## tetragonal MnZn3Te4 (No. 111)
GGA-PBEsol results
Debye characteristic temperature from elastic data: 204.8 K

## NaRhSe2 (R-3m)
GGA-PBEsol results
Debye characteristic temperature from elastic data: 267.5 K

## tetragonal Li2LaAlO4 (No. 121)
optB88-vdW results
Debye characteristic temperature from elastic data: 513.7 K

## rhombohedral KAlSe2 (No. 166)
BEEF-vdW results
Debye characteristic temperature from elastic data: 293.4 K

## orthorhombic Na4CuNCl2 (No. 71)
GGA-PBEsol results
Debye characteristic temperature from elastic data: 305.0 K

## orthorhombic Ag7Cu (No. 69)
GGA-PBEsol results
Debye characteristic temperature from elastic data: 233.6 K

## Ra2LuBiO6 (Fm-3m)
GGA-PBEsol results
Debye characteristic temperature from elastic data: 373.9 K

## orthorhombic Rb2NaKH4 (No. 65)
GGA-PBEsol results
Debye characteristic temperature from elastic data: 239.2 K